Computed values

MoO2F2* → MoO2F* + F* on Mo(110) precovered with 10.7 CO/nm², periodic surface cell of 1.12 square nanometres by r2SCAN+rVV10//rev-vdW-DF2 (remark: the same calculation in rev-vdW-DF2 missed its lab check on clean surfaces' barriers; the barrier may be too high, as the path starts above the reactants' lowest state; the layer rearranges into a higher form than its reference, and a lower one may exist; any barrier to entering the layer is left out) → TS energy vs. gas-phase reactant -1.66 eV